Calculated properties

formula, case, theory, remark, energy relative to the separated atoms at R = 2 Å [eV], energy relative to the separated atoms at R = 2.2 Å [eV], energy relative to the separated atoms at R = 2.4 Å [eV]
Ir + Pb system (two neutral atoms in free space), "lowest-energy state found, with respect to the isolated atoms", scalar-relativistic Hartree-Fock, "not checked against measurements; lacks spin-orbit coupling, which matters here", 4.406, 0.996, -0.282